Computed values

A surface O atom (bonded to Hf, and to Nb of the adsorbate; accepting an H bond from O; level with the adsorbate-free surface's top heavy atom) beside intact adsorbed NbCl5 on a-HfO₂ (6.7 OH/nm²) (coverage 0.84 per nm²) was studied in HSE06 ΔSCF on r²SCAN+rVV10 geometries (remark: its lab check passed, but had no case like this; one small patch, and a learned potential made the glass; a bond of the surface opens), where its core-level O 1s binding energy (from the vacuum level of the adsorbate-free surface, calibrated to one measured line) equals 535.10 eV and its core-level O 1s binding-energy shift (relative to the substrate's own line) equals 0.75 eV.